DFT results

Crystal  Symmetry  Functional  Remark  Energy of mixing from La3CuO6 and Y3CuO6 in the P2/m structure [meV/atom]
monoclinic Cu1 La2 O6 Y1  P2/m, #10  SevenNet-0 (machine-learned potential)  doubtful: the cell and its end members may not have kept one structure  36.98